{"compound": "ordered Ta0.5Nb0.5P", "space_group": "P-6m2", "system": "pressurized to 8 GPa", "method": "PBE+rVV10L", "mean density of states in a window of roughly ±0.2 eV centred on EF [states/eV per atom]": 0.162, "average electron speed at the Fermi level [10⁵ m/s]": 3.696}
{"compound": "SnGe", "space_group": "Imm2", "system": "+1% uniaxial strain along [010]", "method": "r2SCAN", "mean atomic volume [Å^3/atom]": 29.0}
{"compound": "GaAlO3", "space_group": "Pm-3m", "system": "at the lattice parameters of InAlO3", "method": "MACE-MPA-0 (machine-learned potential)", "bulk modulus [GPa]": 144}
{"compound": "PbCdSeTe", "space_group": "R3m", "method": "LDA", "polycrystalline shear modulus in the Voigt-Reuss-Hill approximation [GPa]": 24.61, "E_Hill [GPa]": 64.88, "elastic tensor component C11 [GPa]": 92.41, "elastic tensor component C12 [GPa]": 42.25, "elastic tensor component C13 [GPa]": 46.60, "elastic tensor component C33 [GPa]": 79.89}
{"compound": "LiLaAg4Ge4", "space_group": "P4mm", "method": "MACE-MPA-0 (machine-learned potential)", "mean atomic volume [Å^3/atom]": 21.4}
{"compound": "ordered GaP0.2As0.8", "space_group": "I-4m2", "method": "PET-MAD-S 1.6 (machine-learned potential)", "remark": "without LO-TO splitting", "highest-frequency Γ mode without LO–TO splitting [cm-1]": 349}
{"compound": "hexagonal lithium phosphide", "space_group": "P63/mmc", "system": "biaxially strained by +3% in the (0001) plane", "method": "CHGNet 0.3.0 (machine-learned potential)", "strain energy [meV/atom]": 7.385, "mean in-plane stress σ∥ (positive = tensile) [GPa]": 2.642}
{"compound": "rutile nickel(II) fluoride", "space_group": "P42/mnm", "observed": "density 4.72 g/cm³ (pycnometry in benzene), a = 4.65, c = 3.08 Å (rutile)", "method": "PBEsol", "volumetric mass density [g/cm^3]": 4.929, "mean nearest-neighbour (NN) spacing [Å]": 1.981, "a-axis length [Å]": 4.629, "c lattice constant [Å]": 3.040, "average Ni-site bond length (6 nearest neighbors) [Å]": 1.990}